First-principles data

r2SCAN meta-GGA gives an O atom (bonded to 3 Ga; 2.65 Å from the defect) at an O vacancy with one H 3.0 Å away (charge -1; as H on metal; the missing O was bonded to 3 Ga; the metals nearest to the vacant site are Ga at 1.0 Å, Ga at 1.8 Å, Ga at 2.5 Å, Ga at 3.0 Å and Ga at 3.2 Å) in Ga2O3 in the amorphous state (remark: not checked against measurements; a learned potential made the glass; metals trap two of the electrons; includes a lasting rearrangement of the glass; without the cell's charged background, about 0.2 eV higher per unit of positive charge; with the core hole its sign may differ) an initial-state O 1s binding-energy shift (relative to its element's mean in the defect-free film) of -0.88 eV and an initial-state O 1s binding-energy shift (relative to the same atom without the defect) of -0.28 eV.
ωB97M-V//ωB97X-D3(BJ) gives the reactant-complex minimum on the gas-phase potential energy surface for the oxidative addition Pt(CH3)2 + H2S → PtH(CH3)2(SH) (singlet state) (remark: not checked against measurements) an enthalpy at 298 K relative to the separated reactants of -77.6 kJ/mol.